Computed values

clean W(110) surface, H2O adsorbed on a full inhibitor layer of (diethylamino)trimethylsilane (bound by SiMe3(NEt2) → SiC7H18N* + ½ H2; 2.0 per nm²), surface cell area 1.48 nm² by r2SCAN+rVV10 (remark: this method missed its lab check on layers' densities and losses) => ΔE_ads for the molecularly adsorbed state (negative = stable) -0.32 eV